Computed values

compound  symmetry  case  theory  remark  result
Hf3Ga5  Pmmm, no. 47  -  DFT-PBEsol  -  density of states N(E) averaged over approximately EF ± 0.2 eV 0.465 states/eV per atom; G_VRH 66.36 GPa; E_VRH 167.2 GPa; Poisson's ratio (Hill) 0.260; vL (polycrystal) 4.378 km s⁻¹; transverse acoustic velocity vT in polycrystalline form 2.494 km s⁻¹
Ca2Rh  Fm-3m, no. 225  -  DFT-PBEsol  -  density of states N(E) averaged over approximately EF ± 0.2 eV 0.789 states/eV per atom; average Fermi velocity 3.887 10⁵ m/s; G_VRH 15.92 GPa; E_VRH 42.62 GPa; single-crystal elastic constant C11 96.34 GPa; single-crystal elastic constant C12 17.82 GPa
CaPtSiGe2  I4mm  +1.2% biaxial strain in the (110) plane  SCAN  -  density of states N(E) averaged over approximately EF ± 0.2 eV 0.295 states/eV per atom; energy difference ΔE with respect to the unstrained lattice 2.254 meV/atom; mean in-plane stress (negative in compression) 1.703 GPa
ScZrRuRh  F-43m  -  DFT (LDA)  -  density of states N(E) averaged over approximately EF ± 0.2 eV 0.359 states/eV per atom; average Fermi velocity 4.131 10⁵ m/s; G_VRH 70.85 GPa; E_VRH 188.8 GPa; single-crystal elastic constant C11 293.5 GPa; single-crystal elastic constant C12 134.3 GPa
Mg2SbN  R-3m, no. 166  cell parameters taken from Mg2BiN  SCAN+rVV10  -  density of states N(E) averaged over approximately EF ± 0.2 eV 0.127 states/eV per atom
In2Se  C2/m, no. 12  cell parameters taken from In2Te  HSEsol  -  density of states N(E) averaged over approximately EF ± 0.2 eV 0.148 states/eV per atom
CaLaRu2Sn2  P4mm, no. 99  -  DFT-r2SCAN  -  density of states N(E) averaged over approximately EF ± 0.2 eV 0.571 states/eV per atom
Y2AsTe  R-3m  -  DFT-PBEsol  -  density of states N(E) averaged over approximately EF ± 0.2 eV 0.369 states/eV per atom; average Fermi velocity 6.258 10⁵ m/s; G_VRH 45.29 GPa; E_VRH 112.9 GPa; single-crystal elastic constant C11 132.6 GPa; single-crystal elastic constant C12 36.91 GPa
AlHf2Ti  P4/mmm  on the lattice of HgHf2Ti  DFT-PBEsol  -  density of states N(E) averaged over approximately EF ± 0.2 eV 1.124 states/eV per atom; average Fermi velocity 3.119 10⁵ m/s
NiCu2Sn4  C2/m, no. 12  +2% [001] uniaxial strain  DFT-HSE06  -  density of states N(E) averaged over approximately EF ± 0.2 eV 0.285 states/eV per atom
TaWMo2N4  P-3m1, no. 164  at a pressure of 6 GPa  r2SCAN-L  -  density of states N(E) averaged over approximately EF ± 0.2 eV 0.337 states/eV per atom
Cd5Ag  P4/mmm, no. 123  -  optPBE-vdW  -  density of states N(E) averaged over approximately EF ± 0.2 eV 0.417 states/eV per atom
Co2NiAl3  P4/mmm, no. 123  -  mBEEF  -  density of states N(E) averaged over approximately EF ± 0.2 eV 0.536 states/eV per atom
Ta2W2CN3  Pmm2, no. 25  -  AM05  -  density of states N(E) averaged over approximately EF ± 0.2 eV 0.307 states/eV per atom
gamma-TiCu  P4/nmm, no. 129  applied [100]–[001] shear of +1.5%  DFT (LDA)  -  density of states N(E) averaged over approximately EF ± 0.2 eV 0.621 states/eV per atom; average Fermi velocity 3.847 10⁵ m/s
Rh2PtCuAl4  C222  -  DFT-HSE06  -  density of states N(E) averaged over approximately EF ± 0.2 eV 0.240 states/eV per atom; G_VRH 90.50 GPa; E_VRH 233.3 GPa; Poisson's ratio (Hill) 0.289; vL (polycrystal) 5.914 km s⁻¹; transverse acoustic velocity vT in polycrystalline form 3.222 km s⁻¹
RhZn  Pm-3m  on the lattice of RhAl  DFT-PBEsol  -  density of states N(E) averaged over approximately EF ± 0.2 eV 0.778 states/eV per atom; average Fermi velocity 4.733 10⁵ m/s; ħω_p (directional average) 7.143 eV; orientationally averaged ρλ figure of merit 7.276 10⁻¹⁶ Ω m²
CaMgZn2Cd  I-4m2, no. 119  -  DFT-PBEsol  -  density of states N(E) averaged over approximately EF ± 0.2 eV 0.503 states/eV per atom; single-crystal elastic constant C11 41.14 GPa; single-crystal elastic constant C12 57.41 GPa; single-crystal elastic constant C13 44.15 GPa; single-crystal elastic constant C33 78.64 GPa; single-crystal elastic constant C44 27.28 GPa
Ge3S3Se2Te  P3m1  on the lattice of Hf3S3Se2Te  DFT (LDA)  -  density of states N(E) averaged over approximately EF ± 0.2 eV 0.461 states/eV per atom
MgTaN2  I41/amd, no. 141  -  DFT-PBEsol  -  density of states N(E) averaged over approximately EF ± 0.2 eV 0.217 states/eV per atom
MgYAuGa  F-43m  +1% uniaxial strain along [110]  DFT-PBEsol  doubtful  density of states N(E) averaged over approximately EF ± 0.2 eV 0.337 states/eV per atom; average Fermi velocity 8.292 10⁵ m/s
HfTa3P2  I4mm  -  r2SCAN+SOC  -  density of states N(E) averaged over approximately EF ± 0.2 eV 0.477 states/eV per atom
Hf3Se2  I4/mmm  +0.5% uniaxial strain along [110]  DFT (LDA)  -  density of states N(E) averaged over approximately EF ± 0.2 eV 0.353 states/eV per atom; energy difference ΔE with respect to the unstrained lattice 0.409 meV/atom; σ_uniaxial (tensile > 0) 1.296 GPa
ZrRuRhGa  F-43m, no. 216  applied [110]–[001] shear of +3.38%  BEEF-vdW  -  density of states N(E) averaged over approximately EF ± 0.2 eV 0.109 states/eV per atom; energy difference ΔE with respect to the unstrained lattice 4.883 meV/atom; σ_shear 2.967 GPa
OsOBr2  Immm, no. 71  cell parameters taken from OsOCl2  rVV10  -  density of states N(E) averaged over approximately EF ± 0.2 eV 0.251 states/eV per atom; average Fermi velocity 7.251 10⁵ m/s
Mg3ZrAg4  P4/mmm  -  DFT-PBEsol  -  density of states N(E) averaged over approximately EF ± 0.2 eV 0.535 states/eV per atom; G_VRH 29.49 GPa; E_VRH 78.96 GPa; single-crystal elastic constant C11 140.2 GPa; single-crystal elastic constant C12 27.47 GPa; single-crystal elastic constant C13 76.08 GPa
Ti2SiN  R-3m  -  DFT-r2SCAN  -  density of states N(E) averaged over approximately EF ± 0.2 eV 0.645 states/eV per atom; average Fermi velocity 4.209 10⁵ m/s
CoAuSn4  P4/mmm, no. 123  -  DFT (LDA)  -  density of states N(E) averaged over approximately EF ± 0.2 eV 0.441 states/eV per atom
CuCd  Pnma  on the lattice of PdCd  DFT (LDA)  -  density of states N(E) averaged over approximately EF ± 0.2 eV 0.319 states/eV per atom
Nb4CN3  Cmm2, no. 35  -  WC  -  density of states N(E) averaged over approximately EF ± 0.2 eV 0.407 states/eV per atom
PtAu3  P-6m2, no. 187  -  DFT (LDA)  -  density of states N(E) averaged over approximately EF ± 0.2 eV 0.384 states/eV per atom; average Fermi velocity 8.887 10⁵ m/s
CaNiN  P42/mmc  -  DFT (LDA)  -  density of states N(E) averaged over approximately EF ± 0.2 eV 0.437 states/eV per atom